Calculated properties

| Compound | Space group | Case | Functional | Shortest hydrogen-cobalt distance [Å] | off-center displacement of H from the vacancy at the nearest ideal Co site [Å] |
|---|---|---|---|---|---|
| cubic Co (cobalt) | No. 225 | bound vacancy–hydrogen pair, FM, H coordinated by 5 Co | RPBE | 1.80 | 1.54 |